DFT results

Calculations on the (100) surface plane of CaCu₂O₂ (I4₁/amd, #141) with r2SCAN meta-GGA (remark: may be polar) yield a surface energy σ of 0.98 J/m2.
With r²SCAN+rVV10, we obtain for the (001) surface plane of ThGeTe (I4/mmm, #139) a surface energy σ of 0.43 J/m2.
Calculations on the (111) surface plane of Ni₂₀Sn₃B₆ (Fm3̄m, #225) (treated as non-magnetic) with RPBE yield a surface energy σ of 1.41 J/m2.
With r²SCAN+rVV10, we obtain for the (001) surface plane of Ag₂HgGeSe₃S (Cm, #8) (remark: may be polar) a surface energy σ of 0.85 J/m2.
With r2SCAN meta-GGA, we obtain for the (100) surface plane of Ho₂SnTe (I4₁/amd, #141) a surface energy σ of 0.61 J/m2.
Calculations on the (101) surface plane of Gd₃Zn₁₁ (Immm, #71) with r2SCAN meta-GGA yield a surface energy σ of 1.34 J/m2.
With r2SCAN meta-GGA, we obtain for the (100) surface of FeCoSi2 (P21) a surface energy σ of 2.22 J/m2.
With r2SCAN meta-GGA, we obtain for the (112) surface plane of AgMg₂GaS₄ (I4̄2m, #121) a surface energy σ of 0.75 J/m2.
Calculations on the (110) surface plane of ScNi₆Zn₆ (Immm, #71) (treated as non-magnetic) with r2SCAN meta-GGA yield a surface energy σ of 1.68 J/m2.
With r2SCAN meta-GGA, we obtain for the (210) surface plane of FeSi-type ZrSb a surface energy σ of 1.24 J/m2.
With r2SCAN meta-GGA, we obtain for the (110) surface plane of Cs₃PrO₃ (C2/m, #12) a surface energy σ of 0.22 J/m2.
With r2SCAN meta-GGA, we obtain for the (001) surface of SrP2O6 (P21/c) a surface energy σ of 0.56 J/m2.
Calculations on the (100) surface plane of Ge₂BSb (I4̄2d, #122) with r2SCAN meta-GGA yield a surface energy σ of 0.96 J/m2.
With r2SCAN meta-GGA, we obtain for the (101) surface plane of Ho₅Tl₂Ga (I4/mcm, #140) a surface energy σ of 1.09 J/m2.
With r2SCAN meta-GGA, we obtain for the (301) surface plane of Mo₄Cr₅ (I4/mmm, #139) (treated as non-magnetic) a surface energy σ of 3.08 J/m2.
Calculations on the (111̄) surface plane of Zn₃P₂S₈ (C2, #5) with r2SCAN meta-GGA yield a surface energy σ of 0.18 J/m2.
Calculations on the (112) surface plane of Y₂Ir₂Ga (Immm, #71) with r2SCAN meta-GGA yield a surface energy σ of 1.31 J/m2.
Calculations on the (010) surface of MnP-type IrSi (Pnma) with r2SCAN meta-GGA yield a surface energy σ of 2.05 J/m2.
Calculations on the (101̄2) surface plane of LaScCu₄ (P6/mmm, #191) with r²SCAN+rVV10 yield a surface energy σ of 1.39 J/m2.
With r²SCAN+rVV10, we obtain for the (110) surface of GdMn3V4O12 (Im-3) a surface energy σ of 1.70 J/m2.
With r2SCAN meta-GGA, we obtain for the (210) surface plane of LiRhIn₂ (Fm3̄m, #225) a surface energy σ of 1.10 J/m2.
With r²SCAN+rVV10, we obtain for the (010) surface of Cs4Au (Cmmm) a surface energy σ of 0.14 J/m2.
With DFT (PBEsol), we obtain for the (121) surface of CaNbO3 (Pnma) a surface energy σ of 1.40 J/m2.
With r2SCAN meta-GGA, we obtain for the (100) surface plane of ZrCuGa₂ (P4/mmm, #123) a surface energy σ of 1.64 J/m2.